First-principles data

amorphous InGaZnO4, O atom (bonded to 3 In and 1 Ga at 1.85 to 2.24 Å), defect-free, quenched sample 6 by LAK on r2SCAN geometries (remark: such values missed their lab check; a learned potential made the glass) -> quadrupole coupling C_Q of ¹⁷O -1.87 MHz